DFT results

NbSi2 [P6222], one H atom captured by the Nb monovacancy, H adjacent to 2 Si and 1 Nb
functional: DFT (r2SCAN)
remark: not checked against measurements
binding energy of interstitial hydrogen to the vacancy excluding ZPE (positive for attraction): 0.50 eV
Eb of interstitial H to the vacancy (with ZPE, Eb > 0 for attraction): 0.52 eV